NV⁻ in diamond at (−0.5, −0.5, 0)% strain by VASP (PBE, k-mesh) → ZPL position 1.775 eV, radiative recombination lifetime 35.9 ns, Stark-effect dipole Δp_z 2.63 D
OV⁰ in 3C-SiC with side Ge+Ge+Ge at (−2, −2, 0)% strain by our DFT code (PBE) → ZPL position 1.678 eV, Huang-Rhys factor S 1.87, Stark-effect dipole Δp_z -0.891 D
C-doped hBN (dopants on B sites (0,-1), (1,-1), (1,1) and N sites (0,-2), (0,0), (1,0)) by our DFT code (PBE) → ZPL position 1.825 eV, Huang-Rhys factor S 2.02, dipole moment change on excitation 12.6 D, ground-state-to-triplet energy gap 1.50 eV
OV⁰ in 3C-SiC with cap Ge+Ge+Ge at (+1, +1, +1.2)% strain by ΔSCF r2SCAN → ZPL position 1.048 eV